DFT results

With rev-vdW-DF2//r2SCAN+rVV10, we obtain for the reaction Ca* + 2 F* + 2 CO(g) → Ca vacancy + CaF2(CO)2(g) at a top Ca atom (originally bonded to 7 F) on CaF2(111) facet (A = 1.52 nm² per surface cell) (remark: not checked against measurements) a net reaction energy per atom removed of 5.22 eV.
With HSE06, we obtain for the W-H pair (W(Hf)–H(i)) in ZrHfO4 (Pc, #7) (polar orthorhombic phase, Hf and Zr in alternate (001) planes, charge -2, spin 1/2, about C1 symmetry, nucleus: W with 1 H at 1.71 Å, 6 O at 2.06 to 2.29 Å and 1 Zr at 2.91 Å, part of the defect and with the most spin) (remark: transition-metal guests' couplings missed their lab check; much of the isotropic part may be the PAW potential's error; the PAW potential made test molecules' isotropic parts too large; the orbital term is left out, and may be large; the isotropic part lacks core polarization; in a test radical the isotropic part was over 25% off the all-electron value) a principal ¹⁸³W hyperfine coupling constant (smallest in magnitude) of -91.3 MHz, a tungsten-183 principal hyperfine parameter (middle by magnitude) of -142 MHz and a largest-magnitude ¹⁸³W HFC principal component of -179 MHz.
Calculations on interstitial W at the Frank partial of vacancy type in Si (Fd-3m, #227) (Burgers vector 1/3⟨111⟩, line along ⟨110⟩, fault plane (111), core structure: 5/7 ring, with every atom fourfold, one defect per 15.4 Å of line) with HSE06 on r2SCAN geometries (remark: the same calculation in r2SCAN missed its lab check) yield a dislocation binding energy of the defect with charge 0, positive if attractive of 1.73 eV and a dislocation binding energy of the defect with charge +1, positive if attractive of 1.47 eV.
Calculations on CH2CH2OH on EtCp-precovered Rh(111) (1.9 EtCp/nm²) (lateral cell area: 1.57 nm²) with RPBE//rev-vdW-DF2 (remark: the same calculation in rev-vdW-DF2 missed its lab check on clean surfaces; the clean surface's cell may differ in width) yield a ΔE_ads relative to the clean surface (positive = weaker adsorption) of 0.04 eV.
Calculations on Be on Si's site next to Sc on Si's site in 4H-SiC (P63mc) (in its lowest form at each charge) with DD-r2SCAN (remark: not checked against measurements) yield a min eig(P_ij), elastic dipole tensor, q = -1, E_F − E_VBM = 0 (positive for expansion) of -13.5 eV, a median eigenvalue of P_ij for q = -1 and E_F = E_v (positive = lattice expansion) of 11.7 eV and a largest elastic dipole eigenvalue at charge -1, Fermi energy at the valence-band maximum (positive if the lattice expands) of 19.9 eV.
Calculations on substitutional Sc on the Ce site (Sc(Ce)) in fluorite CeO2 (μ_tot(q = +2) = 3 μB, μ_tot(q = +1) = 2 μB) with HISS (remark: the same atoms are lower as another defect; the host itself traps this carrier about as well; this method missed its lab check) yield a (+1/+2) double donor level above the valence band of 1.10 eV and a (+1/+2) double donor level below the conduction band of 3.18 eV.
With ωB97M-V//ωB97X-D3(BJ), we obtain for the gas-phase ion-pair formation e⁻ + MoF5(hmds) → MoF4(hmds)⁺ + F⁻ + e⁻ (hmds: bis(trimethylsilyl)amido) (remark: not checked against measurements) a minimum energy thermochemically required for the reaction at 0 K of 7.52 eV.
Calculations on the Hf-Hf pair (Hf(Ge)–Hf(Ge)) in alpha-quartz GeO2 (charge +1, spin 1/2, about C1 symmetry, nucleus: O with 1 Ge at 1.73 Å and 1 Hf at 1.92 Å, 2.68 Å from the atom with the most spin) with HSE06 (remark: a lower, rearranged state exists) yield a ¹⁷O isotropic hyperfine coupling constant of -3.51 MHz, an A_dip(¹⁷O) (A∥ = A_iso + 2A_dip) of -6.59 MHz, an eQV_zz/h at the ¹⁷O nucleus of -4.79 MHz, an asymmetry parameter of the electric-field-gradient (EFG) tensor of 0.29, an integrated spin magnetization in the atom's Voronoi volume of 0.035 electrons and a s-orbital spin population in the atom's PAW sphere of 0.001 electrons.
Calculations on the reaction O-H* + SbI3 → O-SbI2* + HI (first ligand exchange) on α-cristobalite SiO2(101) with 4.9 single silanols per nm² (1.63 nm² cell) with transition-state theory on ωB97M-V//r2SCAN+rVV10 (remark: r2SCAN+rVV10 missed its lab check on barriers; a higher saddle may lie on the way; the products lie above the transition state) yield a log₁₀ of the first-order rate constant for reaction from the adsorbed state, in s⁻¹, at 300 °C of 3.3 and a log₁₀ of the first-order rate constant for reaction from the adsorbed state, in s⁻¹, at 400 °C of 4.6.
Calculations on the reaction (CH3)2NNH2* → N(CH3)2* + NH2* on Ir(111) precovered with 1.9 (MeCp) per nm² (lateral cell area: 1.61 nm²) with harmonic transition-state theory on optB88-vdW//rev-vdW-DF2 (remark: the same calculation in rev-vdW-DF2 missed its lab check on clean surfaces' barriers; any barrier to entering the layer is left out; may be too fast, as any rise to the separated fragments isn't counted) yield a log10(s_r) at 300 °C, with s_r the reactive sticking coefficient without blocking by the layer of 0.0.
Calculations on the ligand transfer O* + SOBr2 → O-SOBr* + Br*, which hands Br to a top In atom (originally bonded to 5 O) on clean bixbyite In2O3(111) (A = 1.78 nm² per surface cell) with r2SCAN+rVV10 yield an interatomic Br-In distance in the activated complex (bond made by the reaction) of 2.83 angstrom, an interatomic S-O distance in the activated complex (bond made by the reaction) of 1.91 angstrom, a S-Br separation at the saddle point (bond broken in the reaction) of 2.53 angstrom and a lower bound on the imaginary frequency of the transition state of 102 cm-1.
Calculations on SiCl4/CoSi2(111) (Si-terminated) with 3.4 EtCp/nm² preadsorbed (lateral cell area: 1.49 nm²) with rev-vdW-DF2 (remark: the layer has a lower arrangement that the search missed) yield an adsorbate net charge from Bader charge analysis of 0.00 e, a ΔΦ_ads of 0.03 eV and a top harmonic vibrational frequency of the adsorbed species of 588 cm-1.
Calculations on interstitial O near the interface of HfO2/SiO2 on Si(110) (4.1 Å into the amorphous HfO2 from interface 3, the second interface of SiO2 with HfO2, bonded to 2 Hf + 1 O at charge 0, bonded to 3 Hf at charge -2) with HISS (remark: one site in one model; one charge is only metastable; the defect moves or rebonds away from this site; its depth differs with its charge; the same calculation in HSE06 missed its lab check) yield a defect level (0/-2) above E_V of silicon of -1.36 eV.
Calculations on the band of the symmetric Ru-C stretch of CH bonded to two C and Ru (one mode per cell) at the reacting site after the step O-H* + RuCp2 → O-Ru(C5H5)* + CpH on hydroxylated m-HfO2(-111) (2.3 terminal OH and 2.3 μ-OH per nm²) (A_cell = 1.3 nm²) with r2SCAN+rVV10 (remark: not checked against measurements; the product may have lower forms) yield an infrared band strength per cell for out-of-plane polarisation of 6.0 km/mol.
With RPBE ΔSCF on r2SCAN+rVV10 geometries, we obtain for a C atom (in C2H6N; bonded to 3 H and N; one of 2 alike) of the adsorbed product of the step SiMe3(NMe2) → SiMe3* + NMe2* on pristine Re(0001) (areal coverage of 0.95 per square nanometer) (remark: not checked against measurements; the product may have lower forms) a core-level C 1s binding-energy shift (relative to C bonded to 3 H and N in gaseous SiMe3(NMe2), after adding the adsorbate-free surface's work function) of -1.02 eV.
With rev-vdW-DF2//r2SCAN+rVV10, we obtain for the reaction Br* + H* → HBr(g) (recombinative desorption) at two bonded surface atoms (C-Br and C-H) on diamond (110) face with all other surface sites capped by H atoms (lateral cell area of 1.07 nm²) (remark: r2SCAN+rVV10 missed its lab check on barriers; a higher saddle may lie on the way; a lower path may exist; the products lie above the transition state; the saddle covers only part of the step; the saddle may be that of another motion; the surface rearranged as it relaxed) an activation energy E_a of 1.92 eV and an energetic span δE, max(E_j − E_i) with state j after state i, desorption included of 2.43 eV.
Calculations on the reaction Ti(CH3CH(CH3)O)* + H* → Ti* + CH3CH(CH3)OH* on Si/Ti-terminated C54-TiSi2(131) (axes a < b < c) with RPBE//rev-vdW-DF2 (remark: the saddle is only one stage's, and another may be higher; DFT didn't follow the whole path) yield an energy barrier measured from the isolated adsorbed reactants of 1.93 eV.
With r2SCAN+rVV10, we obtain for perovskite BaTiO3 with 4 Ba replaced by Na and 4 Ti by Nb in a supercell of 8 formula units (SQS (one configuration), zero-stress relaxation, space group Cc) (remark: not checked against measurements) a VBM O fraction of 0.99, a normalised weight w_Nb at the conduction band edge of 0.66, a normalised weight w_Ti at the conduction band edge of 0.24 and a normalised weight w_O at the conduction band edge of 0.09.
With HSE06 on r2SCAN+rVV10 geometries, we obtain for parallel CdI2-type ZnBr2-on-PtSe2 bilayer in AbC AbC registry (stacking notation starts at the bottom, capitals mark anions, common in-plane lattice imposed on the layers) (remark: not checked against measurements) a calculated E_g of 2.0 eV.
Calculations on polar orthorhombic HfO2 (space group 29) with cation-site Be at 3.12% and compensating O vacancies on 1.56% of the O sublattice (on a (001) polar-phase template at -2% epitaxial strain, in its own energetically favored orientation, one Hf31BeO63 quasirandom configuration) with r2SCAN+rVV10 yield an average QTAIM atomic charge of Be of 1.76 e, an average QTAIM atomic charge of Hf of 2.73 e and an average QTAIM atomic charge of O of -1.37 e.
With r2SCAN, we obtain for an extra He atom in amorphous Ta36Si14N50 (in one cell, at the most stable site, with nearby atoms N 2.48, N 2.52, N 2.54, N 2.55, N 2.57, N 2.59, Si 2.66, Ta 2.68, Ta 2.77, N 2.80, Ta 2.93, Ta 3.16, Ta 3.18, Ta 3.22 Å away) (remark: a learned potential made the glass) a He vib. freq. (lowest of 3, fixed host) of 307 cm-1, a He vibrational frequency (host atoms fixed, middle of three modes) of 393 cm-1 and a helium vibrational wavenumber in the fixed host (highest of three modes) of 431 cm-1.
Calculations on the clean (111) surface of Cu2O following HCl adsorption to a coverage of 0.8 molecules/nm² (A = 1.24 nm² per surface cell) with r2SCAN+rVV10 (remark: a rebuilt layer, which a real surface needn't reach; its electronic state is in doubt) yield a ⟨q_Bader⟩, added Cl, CN_Cu = 2 of -0.53 e and a mean Cl-Cu bond length for added chlorine bonded to 2 Cu of 2.181 angstrom.
Calculations on the S-vacancy pair (S(N)–v(N)) in wurtzite GaN (charge 0, Cs symmetry, local vibrational mode: the 2nd highest of 3, in a phonon gap) with RPBE at r2SCAN's lattice (remark: its lab check passed, but had no case like this; the structure may be metastable in r2SCAN) yield a harmonic vibrational frequency of 371 cm-1.
With LAK with a full core hole on r2SCAN geometries, we obtain for an O atom (neighbours Ga at 1.86 Å (which has 4 O), Ga at 1.89 Å (4 O), In at 2.17 Å (7 O); 3.36 Å from the defect) at an O vacancy (charge +2; the missing O was bonded to 1 Ga and 2 Zn; nearest metals Zn at 2.3 Å, Zn at 2.4 Å, Zn at 2.9 Å, Ga at 3.0 Å and Ga at 3.1 Å) in amorphous In-Ga-Zn oxide (In:Ga:Zn = 1:3:6) (1 eV broadening, energy scale calibrated to ZnO's measured peak) (remark: such values missed their lab check; a learned potential made the glass; includes a lasting rearrangement of the glass) an E_onset (O K-edge, σ = 0.25 Mb) of 532.73 eV, an O K-edge absorption centroid position in the 528–548 eV window of 538.45 eV, a position of the 1st of 3 absorption peaks at the O K edge of 534.6 eV, an E_peak (O K-edge XAS, 2nd of 3 peaks) of 538.5 eV and an O K-edge XAS peak energy E_peak (3rd of 3) of 546.2 eV.